{"formula": "Bi14Rh3", "sg": "Fddd", "xc": "r2SCAN+rVV10", "Rh 4d electron count per atom (filled states)": 8.5, "rhodium 4d band centre (filled states only, Fermi level at zero) [eV]": -2.57, "Bi 6s electron count per atom (filled states)": 1.9, "bismuth 6s band centre (filled states only, Fermi level at zero) [eV]": -10.93, "Bi 6p electron count per atom (filled states)": 3.0, "bismuth 6p band centre (filled states only, Fermi level at zero) [eV]": -3.02}
{"formula": "AuBa2Sb2", "sg": "C2/m", "xc": "r2SCAN+rVV10", "Ba 5p electron count per atom (filled states)": 6.0, "barium 5p band centre (filled states only, Fermi level at zero) [eV]": -14.16, "Au 5d electron count per atom (filled states)": 9.8, "gold 5d band centre (filled states only, Fermi level at zero) [eV]": -5.11, "Sb 5s electron count per atom (filled states)": 1.8, "antimony 5s band centre (filled states only, Fermi level at zero) [eV]": -9.41}
{"formula": "LiNpSb2O8", "sg": "Cmmm", "xc": "r2SCAN+U", "Np 6d electron count per atom (filled states)": 1.5, "barycentre of the filled part of the Np 6d band referenced to the valence band edge E_v [eV]": -3.84, "Np 5f electron count per atom (filled states)": 3.6, "barycentre of the filled part of the Np 5f band referenced to the valence band edge E_v [eV]": -1.26, "Sb 5s electron count per atom (filled states)": 0.7, "barycentre of the filled part of the Sb 5s band referenced to the valence band edge E_v [eV]": -8.49}
{"formula": "Hf2Pd3Pt3", "sg": "Pmmm", "xc": "r2SCAN", "Hf 5d electron count per atom (filled states)": 2.8, "hafnium 5d band centre (filled states only, Fermi level at zero) [eV]": -4.51, "Pd 4d electron count per atom (filled states)": 9.2, "palladium 4d band centre (filled states only, Fermi level at zero) [eV]": -4.22, "Pt 5d electron count per atom (filled states)": 9.0, "platinum 5d band centre (filled states only, Fermi level at zero) [eV]": -4.45}
{"formula": "Zr2NiPtCu2In2", "sg": "P-4m2", "xc": "r2SCAN", "Zr 4d electron count per atom (filled states)": 3.2, "zirconium 4d band centre (filled states only, Fermi level at zero) [eV]": -2.49, "Ni 3d electron count per atom (filled states)": 8.9, "nickel 3d band centre (filled states only, Fermi level at zero) [eV]": -1.77, "Pt 5d electron count per atom (filled states)": 8.9, "platinum 5d band centre (filled states only, Fermi level at zero) [eV]": -3.72}
{"formula": "YCeBa2O5", "sg": "Cmc2_1", "xc": "r2SCAN+U", "Y 4d electron count per atom (filled states)": 1.2, "barycentre of the filled part of the Y 4d band referenced to the valence band edge E_v [eV]": -4.21, "O 2p electron count per atom (filled states)": 5.0, "barycentre of the filled part of the O 2p band referenced to the valence band edge E_v [eV]": -3.77}
{"formula": "H3O5BeP", "sg": "Pna2_1", "xc": "r2SCAN", "H 1s electron count per atom (filled states)": 0.4, "barycentre of the filled part of the H 1s band referenced to the valence band edge E_v [eV]": -8.17, "P 3p electron count per atom (filled states)": 1.1, "barycentre of the filled part of the P 3p band referenced to the valence band edge E_v [eV]": -5.13, "O 2p electron count per atom (filled states)": 5.0, "barycentre of the filled part of the O 2p band referenced to the valence band edge E_v [eV]": -3.31}
{"formula": "CeLa3O4Se3", "sg": "Amm2", "xc": "r2SCAN", "Ce 4f electron count per atom (filled states)": 1.2, "cerium 4f band centre (filled states only, Fermi level at zero) [eV]": -0.55, "O 2p electron count per atom (filled states)": 4.7, "oxygen 2p band centre (filled states only, Fermi level at zero) [eV]": -4.75, "Se 4p electron count per atom (filled states)": 4.4, "selenium 4p band centre (filled states only, Fermi level at zero) [eV]": -3.79}
{"formula": "Ga3Au2Y2", "sg": "C2/m", "xc": "r2SCAN", "Ga 4p electron count per atom (filled states)": 2.4, "gallium 4p band centre (filled states only, Fermi level at zero) [eV]": -3.25}
{"formula": "C8H10O4", "sg": "P-1", "xc": "r2SCAN+rVV10", "C 2p electron count per atom (filled states)": 2.6, "barycentre of the filled part of the C 2p band referenced to the valence band edge E_v [eV]": -4.76, "H 1s electron count per atom (filled states)": 0.7, "barycentre of the filled part of the H 1s band referenced to the valence band edge E_v [eV]": -5.05, "O 2p electron count per atom (filled states)": 4.4, "barycentre of the filled part of the O 2p band referenced to the valence band edge E_v [eV]": -3.46}
{"formula": "Th2OsI2", "sg": "R-3m", "xc": "r2SCAN+rVV10", "I 5p electron count per atom (filled states)": 5.2, "iodine 5p band centre (filled states only, Fermi level at zero) [eV]": -3.57}
{"formula": "Sr2IBrF2", "sg": "P4mm", "xc": "r2SCAN+rVV10", "I 5p electron count per atom (filled states)": 5.7, "barycentre of the filled part of the I 5p band referenced to the valence band edge E_v [eV]": -0.87, "Br 4p electron count per atom (filled states)": 5.7, "barycentre of the filled part of the Br 4p band referenced to the valence band edge E_v [eV]": -1.44, "F 2p electron count per atom (filled states)": 5.8, "barycentre of the filled part of the F 2p band referenced to the valence band edge E_v [eV]": -3.98}